First-principles data

Task: estimate the r2SCAN+rVV10 result for wurtzite GaN co-doped with Mg (16.7% of cation sites) and Hf (16.7% of cation sites) ((0001) film, ε<sub>xx</sub> = ε<sub>yy</sub> = 0%, single SQS cell (Ga<sub>32</sub>Mg<sub>8</sub>Hf<sub>8</sub>N<sub>48</sub>)).
Answer: mean Born effective charge of N (perpendicular to c) -2.69 e and mean Born effective charge of N (along c) -2.87 e